Computed values

PET-OMat-S (machine-learned potential) predicts that MnGe4S5 (I4) (remark: not the ground state) has a formation energy from the elements of -0.3 eV/atom.